We ran optB88-vdW//r2SCAN+rVV10 on the reaction Ru(tmm)(CO)3 → Ru(tmm)(CO)2* + CO* (Ru(tmm)(CO)3 = tricarbonyl(trimethylenemethane)ruthenium) at a full inhibitor layer of butyltrihydroxysilane (bound by Si(nBu)(OH)3 → SiC4H11O3* + ½ H2; 5.1 per nm²), less one molecule per cell, on Ru (0001), bare (1.57 nm² supercell) (remark: not checked against measurements; the reference layer relaxed to a lower form) and found that its reaction energy (from the separated reactants to the adsorbed products) is 0.57 eV.